Calculated properties

We ran one-shot HSE06 on r2SCAN+rVV10 orbitals and geometries on a free-standing Hf0.5Zr0.5O2 slab (parent phase: polar orthorhombic Pca21, orientation: (101), cation layers: 12) (polar axis c, Hf and Zr in alternate planes, with 3 H2O taken up on each face and 1 × (H⁺ taken off on the positive face and H⁺ added on the negative face) per 37 Å² cell) (remark: not checked against measurements; some molecules are loosely bound and turn easily; sensitive to the arrangement of H) and found that its ionisation energy change ΔIE from the bare film (bulk band-edge reference, two-face average) is -0.96 eV.

We ran LAK on r2SCAN geometries on an O atom (bonded to 2 Ga and 1 Zn; 2.74 Å from the defect) at an O vacancy holding one H (charge +1; as H on metal; the missing O was bonded to 1 Ga and 2 Zn; nearest metals Ga at 1.8 Å, Zn at 2.1 Å, Zn at 2.8 Å, In at 3.1 Å and Ga at 3.7 Å) in amorphous InGaZnO4 with a low mass density of 4.75 g cm⁻³ (remark: such values missed their lab check; a learned potential made the glass) and found that its NQCC C_Q for ¹⁷O is 5.05 MHz.